Computed values

bare TiN(100), C atom (in C4F6; bonded to F and 2 C; one of 2 alike) of reacted octafluorocyclobutane (split into C4F6 (on Ti) and 2 × F (on Ti)), coverage 0.86 per nm²; r²SCAN ΔSCF on r²SCAN+rVV10 geometries (remark: its lab check passed, but had no case like this; other products may be lower; a charge-transfer final state, so the main line may lie higher); binding energy E_b of the carbon 1s level with respect to the Fermi energy after calibration to one experimental line: 287.91 eV
amorphous Al2O3 with 7.2×10¹⁴ OH/cm², full inhibitor layer of trimethylamine (bound by NMe3 → NMe3*), lateral cell area 1.11 nm², 0.9 molecules per square nanometre; transition-state theory on rev-vdW-DF2//r²SCAN+rVV10 (remark: r2SCAN+rVV10 missed its lab check on layers' densities and losses; another form might fill its gaps; one patch of a glass that a learned potential made; the slab has a lower form; this layer may not form); log10(k_des/s⁻¹) for molecular desorption at 150 °C: 3.9; log10(k_des/s⁻¹) for molecular desorption at 250 °C: 6.5; log10(k_des/s⁻¹) for molecular desorption at 350 °C: 8.2; log10(k_des/s⁻¹) for molecular desorption at 450 °C: 9.4
amorphous mixed oxide of indium, gallium and zinc in the atomic proportions 1:3:2, Zn atom (bonded to 4 O; 3.13 Å from the defect) at interstitial H (charge -1; as a hydroxyl; nearest metals Ga at 2.4 Å, Ga at 2.4 Å, In at 2.6 Å, In at 2.6 Å and Ga at 3.0 Å); LAK on r²SCAN geometries (remark: such values missed their lab check; a learned potential made the glass; it may ionize in a larger cell; metals trap two of the electrons, and in HSE06 such forms are almost never as stable as charge +1); zinc-67 quadrupolar coupling C_Q: -29.5 MHz
native cobalt oxide, modelled as wurtzite CoO(0001) with 5.7 bridging OH/nm², reaction Ru(EtCp)2 → Ru(EtCp)* + EtCp* (Ru(EtCp)2 = bis(ethylcyclopentadienyl)ruthenium), cell footprint 1.40 nm²; HSE06-D3(BJ)//r²SCAN+rVV10 (remark: not checked against measurements); E(adsorbed products) − E(separated reactants), with the surface annealed: 1.09 eV